Calculated properties

When the Nb-W-Cr compound NbWCr2 in Fm-3m is calculated with r2SCAN meta-GGA, the formation energy from the elements is 0.1 eV atom⁻¹.

When magnesium chromium titanium sulfide (MgCrTiS4) in Imma is calculated with r2SCAN meta-GGA, the formation energy from the elements is -1.4 eV atom⁻¹.

When icosahedral boron arsenide (AsB6) is calculated with r2SCAN meta-GGA, the formation energy from the elements is -0.2 eV atom⁻¹.

We ran r2SCAN meta-GGA on the Th-Zn compound ThZn4 in I4/mmm and found that its formation energy from the elements is -0.3 eV atom⁻¹.

We ran r²SCAN+rVV10 on PoYb in Fm-3m and found that its formation energy from the elements is -1.5 eV atom⁻¹.

We ran r2SCAN meta-GGA on sodium uranium molybdenum nitride (Na4U3MoN8) in R-3m and found that its formation energy from the elements is -1.0 eV atom⁻¹.

We ran r2SCAN meta-GGA on the Ni-Cu-Zn compound NiCu4Zn in C2/m and found that its formation energy from the elements is 0.0 eV atom⁻¹.

We ran r2SCAN meta-GGA on the Co-Ir compound CoIr5 in P-62m and found that its formation energy from the elements is 0.1 eV atom⁻¹.